Simulation summary

* α-cristobalite SiO2(101) surface with 4.9 single silanol groups/nm², reaction O-Si(SiCl3)Cl2* + H2O + NH3 → O-Si(SiCl3)Cl(OH)* + NH3·HCl (co-reactant's ligand exchange; following O-H* + Si2Cl6 → O-Si(SiCl3)Cl2* + HCl; the grafted Si is bonded to one O of the surface; SiCl3 = trichlorosilyl), 1.63 nm² supercell: r2SCAN+rVV10 (remark: so low a frequency is only rough) lower bound on the imaginary frequency of the transition state 87 cm^-1